gas-phase dissociation GaMe2(NMe2)⁻ → GaMe2 + NMe2⁻ by ωB97M-V//ωB97X-D3(BJ) (remark: not checked against measurements; the ion is at best metastable) => 0 K dissociation energy 2.69 eV
Si, S substitutional complexed with O in an interstitial position, Cs-symmetric defect, net charge 0 by HSE06 at r2SCAN's lattice => ⟨d(O–Si)⟩ (defect O, 2 neighbors, 64-site cell, 1 k-point) 1.669 Å, ⟨d(S–Si)⟩ (defect S, 2 neighbors, 64-site cell, 1 k-point) 2.214 Å
AlN, C replacing Al, charge +2, spin 1/2, about Cs symmetry, nucleus: Al with 4 N at 1.87 to 1.90 Å, 1.9 Å from the atom with the most spin by HSE06 hybrid DFT (remark: the isotropic part lacks core polarization) => ²⁷Al isotropic hyperfine coupling constant -24.9 MHz, ²⁷Al anisotropic hyperfine constant b (A∥ = a + 2b) 1.43 MHz
gas-phase reaction AlH2Br → AlH2 + Br by a collision-limit estimate on ωB97M-V//PBE0-D3(BJ) with Lindemann falloff (remark: not checked against measurements) => upper bound on the rate constant as log10(k/s⁻¹), 300 °C, 100 Pa N2 -26.7